First-principles data

According to PBEsol, WVSi4 (#12) has an enthalpy of formation of -0.50 eV per atom.